compound	system	functional	remark	O 1s binding energy shift in the initial-state approximation, relative to the O mean in the pristine film [eV]	O 1s binding energy shift in the initial-state approximation, relative to the same atom without the defect [eV]
a-InGaZnO4 (low density, 5.24 g/cc)	O atom (bonded to 1 In and 3 Zn; 2.90 Å from the defect) at an O vacancy holding one H (charge -1; as H on metal; the missing O was bonded to 1 In, 1 Ga and 1 Zn; nearest metals Ga at 1.7 Å, Zn at 1.9 Å, Zn at 2.9 Å, In at 3.2 Å and In at 3.6 Å)	r2SCAN meta-GGA	not checked against measurements; a learned potential made the glass; it may ionize in a larger cell; metals trap two of the electrons, and in HSE06 such forms are almost never as stable as charge +1; without the cell's charged background, about 0.2 eV higher per unit of positive charge; with the core hole its sign may differ	0.36	0.10